DFT results

CaCdF4 (P4/mmm, tetragonal) | r²SCAN | calculated density 4.78 g/cm^3 | energy relative to competing phases 2 meV per atom
Cu3Al (I4/mmm, tetragonal) | r²SCAN | calculated density 7.50 g/cm^3 | cohesive energy 4.02 eV/atom | electronic DOS g(E_F) 0.31 per eV per atom
MnCoSb (Fm-3m, cubic) | r²SCAN | calculated density 7.87 g/cm^3 | energy relative to competing phases -2 meV per atom | cohesive energy 3.69 eV/atom | electronic DOS g(E_F) 0.34 per eV per atom
Tl2Mn3Br8 (R-3m) | r2SCAN+U+rVV10 | calculated density 4.91 g/cm^3 | energy relative to competing phases 49 meV per atom